| compound | theory | ideal work of separation (W_sep) [J/m2] | smallest cross-interface atomic separation [angstrom] | ΔΦ (film relative to the substrate) [eV] |
|---|---|---|---|---|
| YMg(110) (Pm-3m)/TaC(100) (Fm-3m) interface | r2SCAN+rVV10 | 2.76 | 2.25 | 0.08 |